First-principles data

crystal  symmetry  case  method  remark  result
(001)-oriented NaS₂ surface  I4̄2d  top layer Na, then 2 S and 2 S, from the bulk band edges  HSE06  -  valence band maximum below the vacuum level 5.0 eV
ICl₃  P2₁/c  vacant chlorine site (Va_{Cl}), site 4e at 0.29 0.08 0.32, in equilibrium with the phases into which the crystal would decompose  r²SCAN+rVV10 with HSE06 band edges  -  formation energy with the Fermi level at midgap 1.06 eV
ZnIn2Se2S2  P1  Mg on In's site, site 1a at 0.5 0.49 0.0  r²SCAN+rVV10 with HSE06 band edges  further charges may be stable  number of unpaired electrons in the 0 charge state 1; number of unpaired electrons in the -1 charge state 0.00
Ag₂HgSnTe₃S  Cm  vacant mercury site (Va_{Hg}), in the growth that favours it most  r²SCAN+rVV10 with HSE06 band edges  further charges may be stable  ΔE_f(q = 0) with the Fermi energy at the VBM 1.18 eV; ΔE_f(q = -1) with the Fermi energy at the VBM 1.50 eV; ΔE_f(q = -2) with the Fermi energy at the VBM 1.65 eV
InP  -  chromium at the indium position (Cr_{In})  r²SCAN+rVV10 with HSE06 band edges  -  300 K emission peak width (FWHM) for capture of a CBM electron by the +1 charge state 0.28 eV
In4As3Se  I-42m  -  r²SCAN+rVV10  -  volume per atom 30 Å³ per atom
(100)-oriented BaSnO₂ surface  P2₁/c  top layer Sn, then O  r2SCAN  -  surface relaxation Δz of the outer Sn atoms (relative to the slab center, outward positive) -0.74 angstrom
MgCdSi₂As₄  I4̄  vacant arsenic site (Va_{As})  DD-RSH-CAM  -  (3+/2+) CTL above the VBM 0.17 eV; (3+/2+) CTL below the CBM 1.77 eV; (2+/+) CTL above the VBM 0.24 eV; (2+/+) CTL below the CBM 1.70 eV; (+/0) CTL above the VBM 0.79 eV; (+/0) CTL below the CBM 1.15 eV